Calculated properties

Q: What does HSE06 give for B2 MnPd in No. 221 (-2.4% biaxial strain parallel to (001)) (remark: not the ground state)?
A: The density of states within about 0.2 eV of the Fermi level is 0.276 states/eV per atom, the spin polarisation near the Fermi level is -3.74 %, the largest spin moment on one atom is 4.469 μB and the mean in-plane stress, positive in tension is 0.427 GPa.
Measurements on unstrained MnPd (P4/mmm) find an ordered moment of 4.4 μB (for Mn, neutron diffraction).

Task: estimate the r²SCAN+SOC result for TaVN₂ in No. 174.
Answer: theoretical band gap 0.0 eV

Task: estimate the r²SCAN result for CuIn₂AsSe₂ in No. 119 (+1.5% biaxial strain parallel to (001)).
Answer: strain normal to the (001) plane -1.940 %

Task: estimate the GGA-PBEsol result for PbTi₂SnO₆ in No. 38 (+3.6% biaxial strain parallel to (001)) (remark: doubtful).
Answer: static dielectric constant 135

Q: What does HSE06 give for LuScIn₄S₈ in No. 12 (-3% biaxial strain parallel to (010), zero out-of-plane strain)?
A: The density of states within about 0.4 eV of the Fermi level is 0.322 states/eV per atom, the energy relative to the unstrained cell is 18.63 meV/atom and the mean in-plane stress, positive in tension is -4.431 GPa.

Q: What does GGA-PBEsol give for PbAg₂SiSTe₃ in No. 8 (remark: doubtful)?
A: The mean electronic relative permittivity is 13.05 and the long-wavelength refractive index (mean over directions) is 3.612.

Task: estimate the r²SCAN result for ordered Ga₀.₇₅Al₀.₂₅P₀.₂₅Sb₀.₇₅ in No. 8 (+2% biaxial strain parallel to (010), zero out-of-plane strain).
Answer: energy relative to the unstrained cell 9.499 meV/atom and mean in-plane stress, positive in tension 2.736 GPa

Task: estimate the r²SCAN result for GdGa₃O₆ in No. 146 (+1.2% uniaxial strain parallel to [0001]).
Answer: largest spin moment on one atom 6.899 μB, energy relative to the unstrained cell 1.039 meV/atom and uniaxial stress, positive in tension 2.570 GPa